GGA-PBE gives ordered Si0.5Sn0.5 (R-3m) (ε_biax = -1% in the (11-20) plane) a volume of 27.7 Å³ per atom.

r²SCAN predicts that Pd3Nb2Se8 (Pbam) (ε_biax = +2% in the (001) plane) has a volume of 24.3 Å³ per atom.